Calculated properties

r2SCAN+rVV10 gives orthorhombic zinc silicon nitride [Pna2_1, orthorhombic] an atomization energy per atom of 5.05 eV atom⁻¹. revPBE+D3 predicts that tetraindium triselenide [Pnnm, orthorhombic] has a formation energy from the elements of -0.4 eV atom⁻¹.